V3NbRu2 [P4/mmm, #123] was studied in PET-OMAD-S (machine-learned potential), where its shear modulus (Hill average) equals 72.79 GPa, its Young's modulus (Hill average) equals 196.4 GPa, its elastic constant C11 equals 308.8 GPa, its elastic constant C12 equals 180.3 GPa, its elastic constant C13 equals 160.7 GPa and its elastic constant C33 equals 333.0 GPa.
C3GeSi10 [R3m, #160] was studied in MACE-MPA-0 (machine-learned potential), where its shear modulus (Hill average) equals 37.61 GPa, its Young's modulus (Hill average) equals 98.31 GPa, its elastic constant C11 equals 112.5 GPa, its elastic constant C12 equals 48.75 GPa, its elastic constant C13 equals 66.48 GPa and its elastic constant C33 equals 225.0 GPa.
Hg4ZnSe4Te [Imm2] was studied in MACE-MPA-0 (machine-learned potential), where its shear modulus (Hill average) equals 14.32 GPa, its Young's modulus (Hill average) equals 38.44 GPa, its Poisson's ratio (Hill average) equals 0.342, its longitudinal speed of sound in a polycrystal equals 2.902 km/s, its transverse speed of sound in a polycrystal equals 1.423 km/s and its elastic Debye temperature equals 151.8 K.
InAl2NAs2 [P3m1] was studied in PBEsol, where its shear modulus (Hill average) equals 37.28 GPa, its Young's modulus (Hill average) equals 97.22 GPa, its elastic constant C11 equals 138.8 GPa, its elastic constant C12 equals 56.49 GPa, its elastic constant C13 equals 47.36 GPa and its elastic constant C33 equals 164.6 GPa.